{"formula": "Ge2 Nb1 Si2 Ti1", "sg": "F222", "xc": "PET-MAD-S 1.6 (machine-learned potential)", "volume [Å³/atom]": 15}
{"formula": "Bi1 Hf2 K1 O6", "sg": "Pmm2", "case": "at 10 GPa", "xc": "PET-OMAD-S+D3(BJ) (machine-learned potential)", "volume [Å³/atom]": 13}